DFT results

* Mg₈Hg₃BeS₁₂ (magnesium mercury beryllium sulfide) (P1), (3̄14) slab: r2SCAN E_surf 0.5 J/m^2
* ZrTi₂O₆ (zirconium titanium oxide) (P3̄1m): r2SCAN atomic volume 11 Å³/atom